At the r2SCAN level, a Si dangling bond (backed by two Si and one O) with added H near the interface of HfO2/SiO2 on Si(001) (model 2) (0.6 Å into the Si from interface 1, the upper (001) face of Si against SiO2) (remark: one site in one model; a lower structure may be missing; the same calculation in HSE06 missed its lab check) shows a BE w.r.t. interstitial H at 6.5 Å into Si (BE > 0 if bound, E_F = E_VBM of Si) of 2.38 eV, a binding energy E_B (reference: H interstitial 6.5 Å into the Si, E_F = (E_C + E_V)/2 in Si, positive means bound) of 2.76 eV and a binding energy with respect to the hydrogen interstitial 6.5 Å deep in the silicon (positive when bound) for a Fermi level at the silicon conduction band edge of 2.69 eV.